Simulation summary

According to r2SCAN+rVV10, LaY₂Se₃ (space group Immm, #71) has a 5d orbital population per La atom (occupied states) of 2.3, a 4f orbital population per La atom (occupied states) of 0.2, a centroid of the occupied La 4f PDOS (EF = 0) of -2.36 eV, a 4d orbital population per Y atom (occupied states) of 2.1, a 4p orbital population per Se atom (occupied states) of 4.5 and a centroid of the occupied Se 4p PDOS (EF = 0) of -4.98 eV.

At the r2SCAN level, Y₂CoGe₄ (space group Amm2, #38) shows a 4p orbital population per Ge atom (occupied states) of 2.8 and a centroid of the occupied Ge 4p PDOS (EF = 0) of -3.07 eV.

At the r2SCAN+rVV10 level, C₁₄H₁₀CdN₆Zn (space group Cccm, #66) shows a 2p orbital population per N atom (occupied states) of 3.7, a mean energy of the filled nitrogen 2p states measured from the valence band edge of -2.83 eV, a 1s orbital population per H atom (occupied states) of 0.7 and a mean energy of the filled hydrogen 1s states measured from the valence band edge of -5.23 eV.

According to r2SCAN, SrTa₂O₆ (space group C2/m, #12) has a 5d orbital population per Ta atom (occupied states) of 2.4, a mean energy of the filled tantalum 5d states measured from the valence band edge of -3.18 eV, a 2p orbital population per O atom (occupied states) of 4.9 and a mean energy of the filled oxygen 2p states measured from the valence band edge of -1.91 eV.

At the r2SCAN level, CaLaGa3O7 (space group Cmm2) shows a 5d orbital population per La atom (occupied states) of 1.1, a mean energy of the filled lanthanum 5d states measured from the valence band edge of -2.11 eV, a 4f orbital population per La atom (occupied states) of 0.2, a mean energy of the filled lanthanum 4f states measured from the valence band edge of -1.33 eV, a 4s orbital population per Ga atom (occupied states) of 0.5 and a mean energy of the filled gallium 4s states measured from the valence band edge of -4.94 eV.

According to r2SCAN, Ca2NiIr4Ge3 (space group P-4m2) has a 4p orbital population per Ge atom (occupied states) of 3.0 and a centroid of the occupied Ge 4p PDOS (EF = 0) of -4.13 eV.

According to r2SCAN, BaCaGa₄O₈ (space group Imm2, #44) has a 5p orbital population per Ba atom (occupied states) of 5.9, a mean energy of the filled barium 5p states measured from the valence band edge of -10.22 eV, a 4s orbital population per Ga atom (occupied states) of 0.5, a mean energy of the filled gallium 4s states measured from the valence band edge of -4.95 eV, a 4p orbital population per Ga atom (occupied states) of 0.8 and a mean energy of the filled gallium 4p states measured from the valence band edge of -2.90 eV.

According to r2SCAN, LaMn₂Si₂ (space group I4/mmm, #139) has a 3p orbital population per Si atom (occupied states) of 3.2 and a centroid of the occupied Si 3p PDOS (EF = 0) of -3.16 eV.

According to r2SCAN, ScTiNi₄Ga₂ (space group P6̄m2, #187) has a 4s orbital population per Ga atom (occupied states) of 1.3, a centroid of the occupied Ga 4s PDOS (EF = 0) of -7.18 eV, a 4p orbital population per Ga atom (occupied states) of 2.7 and a centroid of the occupied Ga 4p PDOS (EF = 0) of -3.22 eV.

According to r2SCAN+U, Sr₃LaMnCrO₈ (space group Amm2, #38) has a 5d orbital population per La atom (occupied states) of 1.2, a mean energy of the filled lanthanum 5d states measured from the valence band edge of -3.14 eV, a 4f orbital population per La atom (occupied states) of 0.2, a mean energy of the filled lanthanum 4f states measured from the valence band edge of -2.33 eV, a 3d orbital population per Mn atom (occupied states) of 4.8 and a mean energy of the filled manganese 3d states measured from the valence band edge of -4.69 eV.

According to r2SCAN+rVV10, Ba₄PAt₃ (space group Cmmm, #65) has a 5p orbital population per Ba atom (occupied states) of 5.9, a centroid of the occupied Ba 5p PDOS (EF = 0) of -14.90 eV, a 3p orbital population per P atom (occupied states) of 4.9, a centroid of the occupied P 3p PDOS (EF = 0) of -2.29 eV and a 6p orbital population per At atom (occupied states) of 5.7.

According to r2SCAN, CsCdPdF₆ (space group Imma, #74) has a 2p orbital population per F atom (occupied states) of 5.7 and a mean energy of the filled fluorine 2p states measured from the valence band edge of -4.40 eV.

According to r2SCAN, PtAg8Au2 (space group Immm) has a 5d orbital population per Pt atom (occupied states) of 9.4, a centroid of the occupied Pt 5d PDOS (EF = 0) of -2.20 eV, a 4d orbital population per Ag atom (occupied states) of 9.9, a centroid of the occupied Ag 4d PDOS (EF = 0) of -4.49 eV, a 5d orbital population per Au atom (occupied states) of 9.8 and a centroid of the occupied Au 5d PDOS (EF = 0) of -4.33 eV.

According to r2SCAN, Ba₂Zn₂Al (space group C2/m, #12) has a 5p orbital population per Ba atom (occupied states) of 6.0, a centroid of the occupied Ba 5p PDOS (EF = 0) of -14.13 eV, a 3d orbital population per Zn atom (occupied states) of 10, a centroid of the occupied Zn 3d PDOS (EF = 0) of -7.22 eV, a 3p orbital population per Al atom (occupied states) of 3.4 and a centroid of the occupied Al 3p PDOS (EF = 0) of -1.72 eV.

According to r2SCAN, Hf4VIr3 (space group I4/mmm) has a 5d orbital population per Hf atom (occupied states) of 3.0, a centroid of the occupied Hf 5d PDOS (EF = 0) of -3.15 eV, a 3d orbital population per V atom (occupied states) of 4.0, a centroid of the occupied V 3d PDOS (EF = 0) of -1.29 eV, a 5d orbital population per Ir atom (occupied states) of 7.9 and a centroid of the occupied Ir 5d PDOS (EF = 0) of -3.70 eV.

According to r2SCAN, Mn₂PtGe (space group P4/mmm, #123) has a 4p orbital population per Ge atom (occupied states) of 3.3 and a centroid of the occupied Ge 4p PDOS (EF = 0) of -4.23 eV.

At the r2SCAN+rVV10 level, Rb₂AgTaS₄ (space group Fddd, #70) shows a 4p orbital population per Rb atom (occupied states) of 6.0, a mean energy of the filled rubidium 4p states measured from the valence band edge of -10.29 eV, a 4d orbital population per Ag atom (occupied states) of 9.8, a mean energy of the filled silver 4d states measured from the valence band edge of -3.39 eV, a 5d orbital population per Ta atom (occupied states) of 3.8 and a 3p orbital population per S atom (occupied states) of 4.8.

At the r2SCAN+rVV10 level, KSrBiCl₆ (space group P3̄1c, #163) shows a 3p orbital population per K atom (occupied states) of 6.0, a mean energy of the filled potassium 3p states measured from the valence band edge of -11.30 eV, a 6s orbital population per Bi atom (occupied states) of 2.0, a mean energy of the filled bismuth 6s states measured from the valence band edge of -8.51 eV, a 6p orbital population per Bi atom (occupied states) of 1.8 and a 3p orbital population per Cl atom (occupied states) of 5.6.

At the r2SCAN level, Sc₄RhPdCu₂ (space group R3̄m, #166) shows a 3d orbital population per Cu atom (occupied states) of 9.7 and a centroid of the occupied Cu 3d PDOS (EF = 0) of -3.35 eV.

At the r2SCAN+U level, BaFeSi₄O₁₀ (space group P4/nmm, #129) shows a 5p orbital population per Ba atom (occupied states) of 6.0, a mean energy of the filled barium 5p states measured from the valence band edge of -12.07 eV, a 3d orbital population per Fe atom (occupied states) of 6.1, a mean energy of the filled iron 3d states measured from the valence band edge of -3.21 eV, a 3p orbital population per Si atom (occupied states) of 0.9 and a mean energy of the filled silicon 3p states measured from the valence band edge of -6.49 eV.

At the r2SCAN level, Zr₂Fe₃Ir (space group R3̄m, #166) shows a 4d orbital population per Zr atom (occupied states) of 3.1, a centroid of the occupied Zr 4d PDOS (EF = 0) of -2.52 eV, a 3d orbital population per Fe atom (occupied states) of 6.7, a centroid of the occupied Fe 3d PDOS (EF = 0) of -2.89 eV, a 5d orbital population per Ir atom (occupied states) of 8.0 and a centroid of the occupied Ir 5d PDOS (EF = 0) of -3.68 eV.

At the r2SCAN+rVV10 level, Bi₃O₂Se₃ (space group I4/mmm, #139) shows a 6s orbital population per Bi atom (occupied states) of 1.9, a mean energy of the filled bismuth 6s states measured from the valence band edge of -10.05 eV, a 6p orbital population per Bi atom (occupied states) of 1.7, a mean energy of the filled bismuth 6p states measured from the valence band edge of -4.15 eV, a 2p orbital population per O atom (occupied states) of 4.9 and a mean energy of the filled oxygen 2p states measured from the valence band edge of -3.88 eV.

At the r2SCAN level, Ca(AsF₃)(AsF₆)₂ (space group P2₁2₁2₁, #19) shows a 4s orbital population per As atom (occupied states) of 0.9, a mean energy of the filled arsenic 4s states measured from the valence band edge of -7.16 eV, a 4p orbital population per As atom (occupied states) of 1.0, a mean energy of the filled arsenic 4p states measured from the valence band edge of -4.39 eV, a 2p orbital population per F atom (occupied states) of 5.6 and a mean energy of the filled fluorine 2p states measured from the valence band edge of -2.36 eV.

According to r2SCAN, HfPd2Zn3 (space group P4mm) has a 5d orbital population per Hf atom (occupied states) of 3.3, a centroid of the occupied Hf 5d PDOS (EF = 0) of -2.33 eV, a 4d orbital population per Pd atom (occupied states) of 9.5, a centroid of the occupied Pd 4d PDOS (EF = 0) of -3.49 eV, a 3d orbital population per Zn atom (occupied states) of 10 and a centroid of the occupied Zn 3d PDOS (EF = 0) of -7.55 eV.